* clean Ge(111)-2×2 with adatoms, neutral As atom on Ge's site, 1.66 nm² cell: r2SCAN+rVV10 (remark: this method missed its lab check; its electronic state is in doubt) segregation energy from the sixth atomic layer to the top atomic layer (a site that bears an adatom) (negative if favourable) -0.64 eV